Compound  Space group  System  Functional  Remark  Result  lab value
BiMgO5V  P21/c  -  r²SCAN+rVV10  -  density 5.52 g/cm3; E_compound − E_competing phases -11 meV atom⁻¹; cohesive energy 5.34 eV atom⁻¹  density = 5.455 g/cm³ (powder, calculated from X-ray cell, X-ray diffraction)
Cu2SnTaTe5  P21/m  -  r²SCAN+rVV10  -  magnetic moment per atom 0.0 Bohr magnetons per atom  -
Fe7Co3Al10  P2/m  -  PBEsol  -  bulk modulus 191 GPa  -
NTa2  P-3m1  -  r2SCAN  -  atomic volume 13 Å³ per atom  -
Ni3AlH  Pm-3m  (221) surface, no spin  r2SCAN  -  surface energy 2.2 J/m²  -
K8Os3TaNb4O24  P4/mmm  -  r2SCAN  -  magnetic moment per atom 0.0 Bohr magnetons per atom  -
BBeW  P63/mmc  -  r2SCAN  -  magnetic moment per atom 0.0 Bohr magnetons per atom  -
Mn5Sc2  P1  -  r2SCAN  -  atomic volume 17 Å³ per atom  -
Mg2NbO6Sc  R3  -  r2SCAN  -  G 89 GPa; Young's modulus of elasticity 228 GPa  -
AuGaTi  F-43m  -  r2SCAN  -  formation energy from the elements -0.5 eV atom⁻¹  -
MnFeAs  Cmc21  -  r2SCAN  -  computed band gap Eg 0.0 eV  -
GeSTe  Cc  -  r²SCAN+rVV10  -  density 4.16 g/cm3; E_compound − E_competing phases 22 meV atom⁻¹; cohesive energy 3.41 eV atom⁻¹  GeSTe (α): density = 5.1 g/cm³
marcasite CoS2  -  -  r²SCAN+rVV10  -  density 4.79 g/cm3; E_compound − E_competing phases 7 meV atom⁻¹; cohesive energy 4.21 eV atom⁻¹; DOS at EF 0.33 per eV per atom  CoS2 (cattierite, Pa-3): density = 4.8 g/cm³ (calculated from X-ray cell)
CdInLiMgTe4  I-4  -  HSE06  -  computed band gap Eg 2.3 eV  -
BiCoMn2O6  P-3m1  -  r²SCAN+U+rVV10  -  formation energy from the elements -1.4 eV atom⁻¹  -
Co2TeBr2  I-4m2  -  HSE06  -  computed minimum direct energy gap 2.65 eV  -
FeMoO3  C2/m  -  HSE06  -  atomic volume 12 Å³ per atom  -
CuNdO3  Imma  -  r²SCAN+U  4f moments left out  maximum magnetic moment on an individual atom 0.81 Bohr magnetons; spontaneous magnetization 0.00 T; energy change from FM to the most stable non-FM ordering -205 meV per magnetic atom  -
TaO2(NO3)  Cmce  -  r²SCAN+rVV10  -  formation energy from the elements -1.6 eV atom⁻¹  -
AgBSe3Zn  Pna21  -  r²SCAN+rVV10  -  formation energy from the elements -0.3 eV atom⁻¹  -
Cu2NiAlSe4  I-4  -  r2SCAN  -  formation energy from the elements -0.5 eV atom⁻¹  -
C2Cs2  P-62m  -  r2SCAN  -  density 3.77 g/cm3; E_compound − E_competing phases 237 meV atom⁻¹; cohesive energy 3.96 eV atom⁻¹  -
CaCr2O4  Pmma  -  r²SCAN+U  -  density 4.23 g/cm3  CaCr2O4 (phase not stated): density = 4.8 g/cm³ (pycnometry)
Sr4ScO5  R-3m  -  r2SCAN  -  formation energy from the elements -3.0 eV atom⁻¹  -